Computed values

* magnesium nickel carbide Mg2Ni4C (Fd-3m), (210) facet, NM calculation: r2SCAN meta-GGA (remark: perhaps lowered by a distortion) surface energy 0.67 J/m^2